Compound & Symmetry & System & Method & Remark & Result & measured \\
\hline
Hf2Zr2Se5Te3 & Pm & sheet, 2 layers & optB88-vdW & doubtful: the k-mesh, or the interpolation on it, may be too coarse & density of states within about 0.2 eV of the Fermi level 0.145 states/eV per atom & - \\
B1 tin monocarbide (001) surface & - & 7.1 Å film & DFT-LDA & doubtful & density of states within about 0.2 eV of the Fermi level 0.483 states/eV per atom & - \\
AgAl4 & R-3m & (10-11) surface, 5.0 Å film & DFT (PBEsol) & doubtful & density of states within about 0.2 eV of the Fermi level 0.464 states/eV per atom & - \\
Pd-Ni-In compound PdNiIn$_{3}$ & P3m1 & (11-20) surface plane, 6.7 Å film & revPBE & doubtful & density of states within about 0.2 eV of the Fermi level 0.541 states/eV per atom & - \\
Ru-Ni-Al compound RuNiAl$_{2}$ & P4/mmm & - & DFT (PBE) & - & density of states within about 0.2 eV of the Fermi level 0.351 states/eV per atom; mean Fermi velocity 5.304 10⁵ m/s & - \\
ordered Al$_{0.75}$In$_{0.25}$ (100) surface & I4/mmm & 4.2 Å film & DFT-LDA & - & density of states within about 0.2 eV of the Fermi level 0.606 states/eV per atom & - \\
Ni-Fe compound NiFe & - & (101)-oriented slab, about 8 Å thick, with Mn for the outermost Fe & DFT (PBE) & - & density of states within about 0.2 eV of the Fermi level 0.886 states/eV per atom; spin polarisation near the Fermi level -45.58 %; largest spin moment on one atom 3.530 μB & - \\
β-lithium aluminide (110) surface & - & 6.7 Å film & r2SCAN+D3(BJ) & doubtful & density of states within about 0.2 eV of the Fermi level 0.233 states/eV per atom & - \\
L12 FeNi$_{3}$ & Pm-3m & - & DFT (PBEsol) & - & density of states within about 0.2 eV of the Fermi level 0.708 states/eV per atom; mean Fermi velocity 3.369 10⁵ m/s; spin polarisation near the Fermi level -58.48 %; largest spin moment on one atom 2.886 μB & ordered moment = 2.97 μB (Cu3Au type, for Fe, ordered, neutron diffraction) \\
WTiN$_{2}$ (tungsten titanium nitride) & P-3m1 & (10-10) surface plane, 4.9 Å film & DFT (PBE) & - & density of states within about 0.2 eV of the Fermi level 0.511 states/eV per atom & - \\
D019 AlZr$_{3}$ (0001) surface & - & 7.5 Å film & DFT (PBEsol) & - & density of states within about 0.2 eV of the Fermi level 1.798 states/eV per atom & - \\
CoAg & P-6m2 & (11-20) surface, 8.0 Å film & DFT (PBE) & - & density of states within about 0.2 eV of the Fermi level 1.030 states/eV per atom; largest spin moment on one atom 1.833 μB & - \\